Computed values

Si on Ga's site with added H near the interface of Si3N4 on the polar faces of GaN, 5.9 Å into the GaN from interface 1, the Ga face, (0001), of GaN against Si3N4
functional: HSE06
remark: one site in one model; the passivant doesn't stay bonded at the defect; this method missed its lab check
ε(+2/0) − E_VBM, GaN: 2.43 eV

Ga vacancy near the Al₂SiO₅/GaN(0001) interface, 3.5 Å into the GaN from interface 1, the Ga face, (0001), of GaN against Al2SiO5, at a site bonded to 4 N
functional: r2SCAN
remark: one site in one model; the defect moves or rebonds away from this site; includes a wider rearrangement of the stack; not converged with the cell's size; an unsure charge correction; the same calculation in HSE06 missed its lab check
ε(+4/+3) − E_VBM, GaN: 0.22 eV

Si on Ga's site with added H near the interface of Al2O3 on GaN(0001), 3.5 Å into the GaN from interface 1, the Ga face, (0001), of GaN against Al2O3
functional: r2SCAN
remark: one site in one model; a metastable level in HSE06; the passivant doesn't stay bonded at the defect; the same calculation in HSE06 missed its lab check
ε(+1/0) − E_VBM, GaN: 0.86 eV

an O vacancy with added 2 H near the interface of HfO2 on GaN(0001), 0.8 Å into the amorphous HfO2 from interface 1, the Ga face, (0001), of GaN against HfO2
functional: HISS
remark: one site in one model; the passivant doesn't stay bonded at the defect; includes a wider rearrangement of the stack; the same calculation in HSE06 missed its lab check
ε(+4/+2) − E_VBM, GaN: 1.49 eV

a Ga dangling bond (backed by three N) with added S near the interface of SiO2 on the polar faces of GaN, 0.7 Å into the GaN from interface 1, the Ga face, (0001), of GaN against SiO2
functional: HSE06
remark: one site in one model; one charge is only metastable; a lower structure may be missing; the passivant also bonds to other atoms; this method missed its lab check
ε(+2/+1) − E_VBM, GaN: -0.20 eV

a Ga vacancy near the interface of pseudomorphic Al0.25Ga0.75N on GaN(0001), 6.2 Å into the GaN from interface 1, the Ga face, (0001), of GaN against Al0.25Ga0.75N, at a site bonded to 4 N
functional: HISS
remark: one site in one model; a metastable level in HSE06; the defect moves or rebonds away from this site; a broken-symmetry spin state; the same calculation in HSE06 missed its lab check
ε(+2/+1) − E_VBM, GaN: 0.33 eV

a Ga vacancy near the interface of pseudomorphic Al0.5Ga0.5N on GaN(0001), 6.2 Å into the GaN from interface 1, the Ga face, (0001), of GaN against Al0.5Ga0.5N, at a site bonded to 4 N
functional: r2SCAN
remark: one site in one model; the defect moves or rebonds away from this site; the same calculation in HSE06 missed its lab check
ε(+3/0) − E_VBM, GaN: 0.13 eV